At the r2SCAN meta-GGA level, La6Pt2Ru in No. 14 shows a field gradient Vzz (Ru) of 2.44 ×10²¹ V/m², a field gradient's asymmetry (Ru) of 0.78, a quadrupole coupling size (Ru) of 27.2 MHz and a highest NQR line (Ru) of 7.45 MHz.
According to r2SCAN meta-GGA, CaF12Fr4Mg3 in No. 166 has an energy above hull of 0.0 meV/atom, a density of 5.88 g/cm³ and a formation energy with spin-orbit coupling of -3.529 eV/atom.
According to r2SCAN meta-GGA, YbCuW2O8 in P2/c has a nearest neighbours (W–O) of 1.78 Å, a nearest neighbours (Cu–O) of 2.01 Å and a nearest neighbours (Yb–O) of 2.23 Å.
At the r2SCAN meta-GGA level, InPd4SnSr2 in No. 164 (remark: metallic, and in good metals electrons carry most of the heat) shows a bulk over shear modulus of 2.07, a longitudinal sound speed of 3.49 km/s, a transverse sound speed of 1.89 km/s, a mean sound speed of 2.11 km/s, a Debye temperature of 218 K and a minimum lattice thermal conductivity of 0.49 W/(m K).